With DFT (PBEsol), we obtain for ScZrAu$_{6}$ [P4/mmm] a formation energy per atom of -0.4 eV/atom.
With TM, we obtain for WMoTe$_{4}$ [R3m] (remark: doubtful: it includes the strain energy of another functional's geometry) a formation energy per atom of -0.2 eV/atom.
With DFT (r2SCAN), we obtain for ScIr2Al3 [P6/mmm] a formation energy per atom of -0.9 eV/atom.
With DFT (r2SCAN), we obtain for SrSb2SnO6 [R3] (remark: doubtful) a formation energy per atom of -1.8 eV/atom.